Relaxed structures from a DFT study of interstitial H near the interface of pseudomorphic Al0.5Ga0.5N on GaN(0001)

They can include metastable forms and reference structures, such as a clean host or a free molecule. Learned potentials proposed many of the starting structures, and made any amorphous part.

A periodic cell (Al80Ga240HN320, charge -1), relaxed in HSE06:
641
Lattice="12.7344 11.0283 0 -12.7344 11.0283 0 0 0 25.6158" pbc="T T T"
N 0.005 1.846 0.728
N -4.776 4.592 0.683
N -1.584 4.597 0.728
N 1.589 4.595 0.657
N 4.775 4.598 0.702
N -6.371 7.349 0.681
N -3.188 7.356 0.724
N -0.022 7.363 0.655
N 3.185 7.353 0.702
N 6.383 7.363 0.656
N -11.142 10.106 0.724
N -7.961 10.104 0.679
N -4.777 10.114 0.727
N -1.599 10.113 0.68
N 1.596 10.105 0.728
N 4.769 10.103 0.683
N 7.964 10.115 0.724
N 11.143 10.111 0.682
N -9.554 12.845 0.655
N -6.37 12.874 0.728
N -3.19 12.868 0.683
N 0.001 12.865 0.728
N 3.181 12.862 0.683
N 6.368 12.865 0.728
N 9.552 12.868 0.683
N -4.785 15.623 0.683
N -1.593 15.623 0.728
N 1.589 15.62 0.683
N 4.777 15.622 0.728
N -3.177 18.384 0.724
N -0.002 18.377 0.681
N 3.185 18.379 0.726
Ga -3.181 3.676 1.34
Ga 3.177 3.659 1.306
Ga -4.782 6.43 1.337
Ga -1.588 6.439 1.348
Ga 1.573 6.438 1.307
Ga 4.792 6.444 1.32
Ga -9.546 9.193 1.349
Ga -6.374 9.187 1.336
Ga -3.182 9.195 1.35
Ga -0.009 9.188 1.335
Ga 6.364 9.188 1.335
Ga 9.557 9.195 1.35
Ga -11.136 11.95 1.348
Ga -7.967 11.944 1.334
Ga -1.602 11.946 1.337
Ga 4.769 11.936 1.34
Ga 11.144 11.951 1.34
Ga -3.198 14.705 1.34
Ga 3.178 14.697 1.337
Ga -4.781 17.462 1.335
Ga 1.586 17.457 1.336
Ga 4.78 17.462 1.35
Ga -0.005 20.215 1.336
Ga 0.023 3.691 1.372
Ga 3.188 9.173 1.372
Ga 1.597 11.942 1.353
Ga -4.778 11.956 1.353
Ga 7.967 11.952 1.351
Ga -6.382 14.719 1.371
Ga 0.002 14.705 1.351
Ga 6.374 14.705 1.351
Ga -1.587 17.464 1.35
N 3.181 3.592 3.225
N 1.516 6.476 3.225
N 4.849 6.478 3.234
N -3.177 3.68 3.3
N 0.036 3.698 3.322
N -4.784 6.43 3.297
N -1.611 6.438 3.302
N -9.55 9.185 3.305
N -6.369 9.183 3.297
N -3.189 9.196 3.305
N -0.016 9.207 3.294
N 3.184 9.153 3.322
N 6.378 9.207 3.294
N 9.558 9.196 3.305
N -11.149 11.93 3.302
N -7.954 11.928 3.294
N 1.593 11.941 3.308
N 4.772 11.939 3.3
N -4.783 11.955 3.308
N -1.601 11.954 3.298
N 7.967 11.956 3.306
N 11.148 11.953 3.3
N -6.401 14.726 3.321
N -3.196 14.708 3.299
N -0.001 14.703 3.306
N 3.181 14.699 3.298
N 6.37 14.703 3.306
N -4.758 17.465 3.294
N -1.585 17.46 3.305
N 1.59 17.457 3.297
N 4.775 17.459 3.305
N -0.004 20.211 3.297
Ga 0.012 1.86 3.933
Ga -4.769 4.593 3.935
Ga -1.568 4.597 3.933
Ga -6.368 7.35 3.936
Ga -3.193 7.353 3.932
Ga -0.018 7.364 3.92
Ga 6.386 7.365 3.92
Ga -11.147 10.103 3.933
Ga -7.956 10.104 3.936
Ga -4.782 10.115 3.931
Ga -1.597 10.117 3.936
Ga 1.601 10.087 3.933
Ga 4.764 10.088 3.936
Ga 7.962 10.116 3.933
Ga 11.148 10.116 3.935
Ga -9.551 12.847 3.92
Ga -6.383 12.888 3.932
Ga -3.192 12.873 3.936
Ga -0.001 12.86 3.932
Ga 3.184 12.859 3.936
Ga 6.365 12.86 3.932
Ga 9.559 12.873 3.936
Ga -4.801 15.627 3.936
Ga -1.6 15.621 3.931
Ga 1.591 15.62 3.935
Ga 4.774 15.619 3.932
Ga -3.178 18.381 3.932
Ga 0.001 18.378 3.936
Ga 3.182 18.377 3.933
Ga 1.699 4.658 3.967
Ga 4.667 4.657 3.964
Ga 3.182 7.23 3.964
H 3.181 5.514 4.615
N -0.008 1.829 5.897
N -4.78 4.596 5.894
N -1.604 4.594 5.897
N 4.817 4.571 5.95
N -6.369 7.351 5.896
N -3.186 7.352 5.894
N 0 7.352 5.889
N 3.182 7.402 5.95
N 6.366 7.352 5.889
N -11.144 10.107 5.894
N -7.96 10.108 5.896
N -4.776 10.105 5.893
N -1.594 10.11 5.896
N 1.586 10.12 5.897
N 4.779 10.12 5.898
N 7.958 10.11 5.894
N 11.141 10.106 5.895
N -9.552 12.867 5.888
N -6.362 12.857 5.897
N -3.183 12.866 5.897
N -0.003 12.87 5.893
N 3.183 12.869 5.896
N 6.368 12.87 5.893
N 9.549 12.866 5.897
N -4.766 15.622 5.898
N -1.59 15.624 5.893
N 1.592 15.624 5.895
N 4.773 15.624 5.893
N -3.184 18.38 5.894
N 0 18.38 5.896
N 3.182 18.379 5.893
N 1.547 4.57 5.952
Ga -3.188 3.677 6.525
Ga -0.022 3.664 6.543
Ga 3.183 3.689 6.524
Ga -4.775 6.434 6.526
Ga -1.588 6.432 6.522
Ga 1.602 6.427 6.524
Ga 4.763 6.427 6.524
Ga -9.552 9.191 6.525
Ga -6.368 9.191 6.526
Ga -3.184 9.188 6.524
Ga 0.003 9.187 6.522
Ga 3.182 9.213 6.543
Ga 6.363 9.187 6.522
Ga 9.548 9.188 6.524
Ga -4.776 11.943 6.525
Ga -1.593 11.947 6.526
Ga 7.957 11.947 6.525
Ga 11.141 11.943 6.525
Ga -11.143 11.952 6.522
Ga -7.961 11.952 6.522
Ga 1.587 11.95 6.525
Ga 4.777 11.95 6.525
Ga -6.349 14.693 6.542
Ga -3.181 14.706 6.525
Ga -0.001 14.705 6.525
Ga 3.183 14.704 6.526
Ga 6.365 14.705 6.525
Ga -4.781 17.46 6.522
Ga -1.594 17.461 6.525
Ga 1.591 17.461 6.526
Ga 4.774 17.461 6.526
Ga 0 20.219 6.526
N -3.189 3.676 8.487
N -0.015 3.668 8.509
N 3.182 3.673 8.495
N -4.777 6.433 8.486
N -1.594 6.432 8.488
N 1.588 6.435 8.495
N 4.776 6.434 8.497
N -9.552 9.189 8.488
N -6.368 9.189 8.486
N -3.185 9.189 8.488
N -0.001 9.191 8.486
N 3.182 9.205 8.508
N 6.366 9.192 8.486
N 9.549 9.189 8.488
N -11.145 11.946 8.488
N -7.959 11.946 8.486
N -4.774 11.943 8.489
N -1.592 11.948 8.486
N 7.956 11.948 8.489
N 11.139 11.944 8.487
N 1.589 11.952 8.489
N 4.775 11.952 8.487
N -6.356 14.696 8.508
N -3.18 14.704 8.487
N 0 14.706 8.488
N 3.182 14.706 8.486
N 6.364 14.706 8.488
N -4.776 17.461 8.486
N -1.593 17.461 8.488
N 1.591 17.461 8.486
N 4.773 17.461 8.488
N -0.001 20.218 8.486
Ga -0.005 1.833 9.124
Ga -4.777 4.596 9.117
Ga -1.599 4.595 9.124
Ga 1.588 4.594 9.111
Ga 4.776 4.592 9.114
Ga -6.367 7.353 9.116
Ga -3.185 7.351 9.118
Ga 0.001 7.352 9.116
Ga 3.181 7.356 9.114
Ga 6.366 7.352 9.116
Ga -11.145 10.109 9.117
Ga -7.959 10.111 9.115
Ga -4.777 10.107 9.119
Ga -1.591 10.109 9.115
Ga 1.587 10.113 9.124
Ga 4.778 10.114 9.121
Ga 7.955 10.108 9.117
Ga 11.141 10.108 9.116
Ga -9.551 12.868 9.116
Ga -6.368 12.861 9.124
Ga -3.184 12.866 9.116
Ga -0.003 12.867 9.119
Ga 3.183 12.867 9.116
Ga 6.365 12.867 9.119
Ga 9.55 12.866 9.116
Ga -4.771 15.624 9.121
Ga -1.593 15.623 9.119
Ga 1.592 15.624 9.116
Ga 4.773 15.623 9.119
Ga -3.187 18.379 9.118
Ga 0 18.381 9.116
Ga 3.181 18.38 9.119
N -0.005 1.833 11.086
N -4.776 4.597 11.076
N -1.599 4.595 11.087
N 1.591 4.595 11.077
N 4.773 4.593 11.082
N -6.367 7.353 11.075
N -3.189 7.351 11.081
N -0.002 7.355 11.078
N 3.18 7.353 11.082
N 6.37 7.355 11.078
N -11.147 10.106 11.081
N -7.958 10.109 11.075
N -4.779 10.107 11.082
N -1.592 10.111 11.075
N 1.585 10.111 11.086
N 4.779 10.113 11.081
N 7.956 10.108 11.081
N 11.143 10.109 11.076
N -9.55 12.865 11.078
N -6.37 12.861 11.086
N -3.183 12.867 11.076
N -0.004 12.866 11.082
N 3.184 12.869 11.076
N 6.364 12.866 11.082
N 9.551 12.867 11.076
N -4.771 15.625 11.081
N -1.594 15.622 11.082
N 1.593 15.625 11.076
N 4.771 15.622 11.081
N -3.187 18.379 11.081
N 0.001 18.381 11.075
N 3.18 18.378 11.081
Ga -3.189 3.674 11.718
Ga 0 3.677 11.703
Ga 3.18 3.675 11.712
Ga -4.779 6.432 11.716
Ga -1.592 6.435 11.707
Ga 1.588 6.431 11.713
Ga 4.775 6.434 11.702
Ga -9.551 9.191 11.705
Ga -6.371 9.188 11.716
Ga -3.183 9.191 11.705
Ga -0.005 9.189 11.717
Ga 3.184 9.192 11.704
Ga 6.364 9.189 11.717
Ga 9.551 9.191 11.705
Ga -11.142 11.947 11.706
Ga -7.963 11.944 11.717
Ga -4.774 11.947 11.707
Ga -1.596 11.946 11.716
Ga 1.592 11.95 11.707
Ga 4.772 11.947 11.718
Ga 7.959 11.948 11.705
Ga 11.138 11.944 11.718
Ga -6.367 14.705 11.703
Ga -3.186 14.703 11.718
Ga 0.001 14.706 11.706
Ga 3.18 14.703 11.717
Ga 6.367 14.706 11.706
Ga -4.779 17.461 11.717
Ga -1.591 17.463 11.705
Ga 1.588 17.46 11.717
Ga 4.776 17.462 11.706
Ga -0.004 20.217 11.716
N -3.217 3.658 13.687
N 0.028 3.693 13.661
N 3.152 3.658 13.684
N -4.807 6.416 13.685
N 1.56 6.416 13.684
N -1.563 6.451 13.663
N 4.805 6.451 13.66
N -9.521 9.207 13.661
N -6.399 9.172 13.685
N -3.154 9.208 13.661
N -0.032 9.174 13.687
N 3.213 9.209 13.661
N 6.337 9.174 13.687
N 9.58 9.208 13.661
N -7.99 11.928 13.686
N -1.623 11.93 13.685
N 4.744 11.932 13.687
N 11.11 11.929 13.686
N -11.113 11.964 13.663
N -4.745 11.964 13.663
N 1.621 11.967 13.663
N 7.988 11.965 13.662
N -6.337 14.721 13.661
N -3.213 14.686 13.687
N 0.03 14.723 13.662
N 3.152 14.688 13.686
N 6.396 14.723 13.662
N -4.806 17.444 13.687
N 1.561 17.444 13.686
N -1.562 17.479 13.662
N 4.805 17.479 13.662
N -0.031 20.2 13.685
Ga 0.001 1.839 14.277
Al -4.778 4.595 14.266
Ga -1.591 4.596 14.277
Al 1.589 4.594 14.262
Ga 4.777 4.596 14.275
Al -6.37 7.351 14.265
Ga -3.183 7.354 14.278
Al -0.002 7.352 14.264
Ga 3.185 7.354 14.275
Al 6.365 7.352 14.264
Ga -11.141 10.11 14.278
Al -7.961 10.108 14.265
Ga -4.774 10.11 14.278
Al -1.594 10.109 14.265
Ga 1.593 10.111 14.277
Al 4.773 10.109 14.264
Ga 7.96 10.111 14.278
Al 11.14 10.108 14.265
Al -9.553 12.866 14.264
Ga -6.366 12.867 14.277
Al -3.185 12.865 14.265
Ga 0.001 12.868 14.279
Al 3.181 12.867 14.266
Ga 6.369 12.868 14.279
Al 9.548 12.865 14.265
Al -4.777 15.622 14.264
Ga -1.59 15.625 14.279
Al 1.59 15.623 14.266
Ga 4.777 15.625 14.279
Ga -3.182 18.382 14.278
Al -0.002 18.38 14.265
Ga 3.185 18.382 14.278
N 0.027 1.854 16.236
N -4.81 4.577 16.162
N -1.565 4.612 16.236
N 1.558 4.576 16.159
N 4.803 4.612 16.234
N -6.401 7.333 16.162
N -0.034 7.334 16.16
N 6.335 7.334 16.16
N -3.157 7.369 16.237
N 3.211 7.37 16.234
N -11.115 10.125 16.237
N -7.992 10.089 16.161
N -4.748 10.126 16.237
N -1.626 10.091 16.162
N 1.619 10.127 16.236
N 4.742 10.092 16.161
N 7.987 10.127 16.237
N 11.11 10.09 16.161
N -9.584 12.847 16.16
N -3.217 12.848 16.162
N 3.15 12.849 16.162
N 9.517 12.848 16.162
N -6.339 12.882 16.236
N 0.027 12.884 16.237
N 6.395 12.884 16.237
N -4.808 15.605 16.16
N -1.563 15.64 16.237
N 1.559 15.605 16.163
N 4.803 15.64 16.238
N -3.155 18.397 16.237
N -0.033 18.361 16.162
N 3.211 18.396 16.237
Ga -3.194 3.671 16.804
Al 0.004 3.679 16.797
Ga 3.174 3.671 16.801
Ga -4.786 6.428 16.805
Al -1.588 6.437 16.799
Ga 1.582 6.428 16.801
Al 4.78 6.436 16.797
Al -9.547 9.193 16.8
Ga -6.377 9.185 16.805
Al -3.18 9.194 16.8
Ga -0.01 9.186 16.803
Al 3.188 9.194 16.798
Ga 6.357 9.186 16.803
Al 9.555 9.194 16.8
Al -11.138 11.95 16.799
Ga -7.969 11.942 16.803
Ga -1.602 11.942 16.805
Ga 4.765 11.943 16.805
Ga 11.132 11.942 16.804
Al -4.771 11.95 16.799
Al 1.596 11.951 16.8
Al 7.963 11.951 16.801
Al -6.363 14.707 16.797
Ga -3.193 14.699 16.804
Al 0.004 14.708 16.802
Ga 3.173 14.699 16.806
Al 6.371 14.708 16.802
Ga -4.785 17.456 16.803
Al -1.587 17.464 16.801
Ga 1.582 17.456 16.806
Al 4.78 17.464 16.801
Ga -0.01 20.213 16.805
N 0.032 3.696 18.691
N -1.56 6.453 18.692
N 4.809 6.454 18.691
N -9.517 9.209 18.694
N -3.151 9.21 18.694
N 3.217 9.211 18.691
N 9.585 9.21 18.694
N -11.11 11.966 18.692
N -4.741 11.967 18.693
N 1.625 11.969 18.694
N 7.992 11.968 18.695
N -6.333 14.724 18.691
N 0.034 14.724 18.696
N 6.4 14.724 18.696
N -1.558 17.481 18.695
N 4.809 17.481 18.695
N -3.217 3.658 18.763
N 3.151 3.657 18.759
N -4.808 6.415 18.764
N 1.559 6.416 18.759
N -6.399 9.171 18.763
N -0.033 9.173 18.762
N 6.335 9.173 18.761
N -7.991 11.928 18.761
N -1.624 11.93 18.764
N 4.743 11.931 18.763
N 11.109 11.929 18.762
N -3.215 14.686 18.763
N 3.151 14.687 18.765
N -4.807 17.444 18.761
N 1.56 17.443 18.765
N -0.033 20.2 18.763
Ga 0.007 1.843 19.331
Al -4.782 4.592 19.334
Ga -1.585 4.6 19.331
Al 1.585 4.592 19.328
Ga 4.783 4.6 19.329
Al -6.374 7.349 19.334
Al -0.007 7.35 19.33
Al 6.362 7.35 19.329
Ga -3.177 7.358 19.333
Ga 3.191 7.358 19.329
Ga -11.135 10.114 19.333
Al -7.965 10.105 19.332
Ga -4.768 10.115 19.334
Al -1.599 10.107 19.332
Ga 1.599 10.115 19.331
Al 4.769 10.107 19.33
Ga 7.967 10.115 19.333
Al 11.136 10.106 19.333
Al -9.557 12.862 19.329
Ga -6.359 12.871 19.331
Al -3.19 12.863 19.333
Ga 0.008 12.871 19.335
Al 3.177 12.863 19.334
Ga 6.375 12.871 19.335
Al 9.544 12.863 19.333
Al -4.781 15.62 19.33
Ga -1.584 15.628 19.335
Al 1.585 15.62 19.335
Ga 4.783 15.628 19.336
Ga -3.175 18.386 19.333
Al -0.006 18.377 19.334
Ga 3.191 18.385 19.335
N -4.811 4.575 21.226
N 1.555 4.575 21.217
N -6.403 7.331 21.225
N -0.038 7.334 21.22
N 6.334 7.334 21.22
N -7.995 10.087 21.223
N -1.629 10.091 21.223
N 4.74 10.091 21.22
N 11.108 10.09 21.224
N -9.586 12.844 21.22
N -3.22 12.847 21.225
N 3.148 12.846 21.226
N 9.516 12.847 21.225
N -4.81 15.603 21.22
N 1.556 15.603 21.227
N -0.035 18.36 21.225
N 0.029 1.855 21.289
N -1.563 4.613 21.289
N 4.806 4.613 21.287
N -3.156 7.371 21.292
N 3.213 7.372 21.287
N -11.113 10.125 21.292
N -4.746 10.128 21.294
N 1.621 10.129 21.29
N 7.99 10.129 21.293
N -6.337 12.884 21.289
N 0.03 12.884 21.295
N 6.397 12.884 21.295
N -1.562 15.641 21.295
N 4.805 15.64 21.296
N -3.152 18.399 21.292
N 3.213 18.397 21.295
Ga -3.193 3.671 21.866
Al 0.004 3.679 21.86
Ga 3.173 3.67 21.856
Ga -4.786 6.427 21.865
Al -1.589 6.436 21.861
Ga 1.58 6.428 21.857
Al 4.781 6.437 21.858
Al -9.546 9.193 21.865
Ga -6.378 9.184 21.865
Al -3.18 9.194 21.865
Ga -0.011 9.187 21.86
Al 3.188 9.195 21.861
Ga 6.356 9.187 21.86
Al 9.556 9.194 21.866
Al -11.14 11.95 21.861
Ga -7.968 11.941 21.86
Ga -1.604 11.942 21.865
Al 1.596 11.95 21.867
Ga 4.765 11.941 21.866
Ga 11.133 11.943 21.866
Al -4.772 11.951 21.866
Al 7.965 11.951 21.867
Al -6.362 14.708 21.86
Ga -3.196 14.699 21.866
Al 0.004 14.707 21.868
Ga 3.173 14.698 21.867
Al 6.373 14.707 21.868
Ga -4.784 17.455 21.86
Al -1.587 17.464 21.866
Ga 1.581 17.455 21.866
Al 4.78 17.464 21.867
Ga -0.011 20.213 21.865
N 4.813 6.456 23.747
N -3.216 3.658 23.823
N 0.032 3.696 23.75
N 3.149 3.654 23.808
N -4.811 6.413 23.822
N 1.554 6.416 23.808
N -1.562 6.452 23.752
N -9.516 9.21 23.759
N -6.401 9.169 23.821
N -3.15 9.212 23.759
N -0.036 9.177 23.814
N 3.218 9.214 23.751
N 6.334 9.177 23.814
N 9.587 9.212 23.759
N -7.989 11.925 23.814
N -1.628 11.93 23.822
N 4.741 11.927 23.823
N 11.11 11.929 23.822
N -11.112 11.965 23.752
N -4.742 11.969 23.76
N 1.626 11.967 23.761
N 7.995 11.97 23.76
N -6.33 14.724 23.751
N -3.219 14.686 23.823
N 0.034 14.724 23.762
N 3.149 14.684 23.824
N 6.402 14.724 23.762
N -4.805 17.441 23.814
N 1.558 17.441 23.823
N -1.556 17.481 23.76
N 4.81 17.481 23.761
N -0.035 20.198 23.821
Ga 0.007 1.846 24.394
Al -4.778 4.592 24.401
Ga -1.582 4.599 24.395
Al 1.587 4.593 24.387
Ga 4.781 4.599 24.379
Al -6.371 7.349 24.4
Ga -3.179 7.356 24.391
Al -0.01 7.354 24.385
Ga 3.189 7.357 24.379
Al 6.368 7.354 24.386
Ga -11.138 10.113 24.39
Al -7.963 10.107 24.398
Ga -4.771 10.115 24.392
Al -1.597 10.109 24.399
Ga 1.599 10.109 24.395
Al 4.769 10.105 24.402
Ga 7.964 10.114 24.391
Al 11.139 10.109 24.401
Al -9.555 12.858 24.385
Ga -6.364 12.874 24.394
Al -3.19 12.866 24.401
Ga 0.005 12.868 24.393
Al 3.179 12.862 24.402
Ga 6.372 12.868 24.393
Al 9.549 12.866 24.401
Al -4.784 15.622 24.402
Ga -1.589 15.626 24.393
Al 1.587 15.62 24.401
Ga 4.781 15.625 24.393
Ga -3.178 18.384 24.39
Al -0.004 18.378 24.4
Ga 3.188 18.384 24.392
